In4Cu4BiSb3 (P-43m)
functional: PET-OMat-S (machine-learned potential)
volume: 23.3 Å³/atom

PoSbI (C2/m)
functional: HSE06+D3(BJ)
theoretical widest gap near the Fermi level: 0.884 eV
theoretical gap between filled and empty levels: 0.884 eV

L12 Ni3Al, iron atom occupying a nickel lattice site, 1 out of 24
functional: PBEsol
density of states within about 0.4 eV of the Fermi level: 0.903 states/eV per atom
spin polarisation near the Fermi level: -25.44 %
net spin moment of the cell: 7.822 μB
largest spin moment on one atom: 2.632 μB

ordered ZnSe0.5Te0.5 (P3m1), antimony atom occupying a zinc lattice site (next to 1 Se and 3 Te), 1 out of 18
functional: r²SCAN+D4
remark: doubtful
substitution energy: 3.37 eV

ZnC4H2O4 (C2/c)
functional: evGW0@r²SCAN
theoretical widest gap near the Fermi level: 7.026 eV
theoretical gap between filled and empty levels: 7.026 eV

CoCu4Al2 (R-3m)
functional: AM05
density of states within about 0.4 eV of the Fermi level: 0.534 states/eV per atom
spin polarisation near the Fermi level: -17.36 %
largest spin moment on one atom: 0.675 μB

Ti2NbMo3N6 (R3), arsenic atom occupying a nitrogen lattice site (site 1 of 2), 1 out of 24
functional: r2SCAN
density of states within about 0.4 eV of the Fermi level: 0.347 states/eV per atom

CsRbPtC2 (P3m1), (11-20) surface, 5.5 Å film
functional: HSE12
electron affinity: 0.50 eV

Sr2BeP2(100) surface (Cmc2_1), d_slab = 7.9 Å
functional: PBEsol
electron affinity: 3.00 eV

ordered SnS0.5Se1.5 (Pmn2_1)
functional: PET-OMat-S+D3(BJ) (machine-learned potential)
energy of formation: -0.42 eV/atom

MgScAu2Si2 (P-6m2)
functional: TM
density of states within about 0.2 eV of the Fermi level: 0.310 states/eV per atom

BeZn3S4(100) surface (I-42m), d_slab = 10.5 Å
functional: r²SCAN+rVV10
ionization energy: 6.67 eV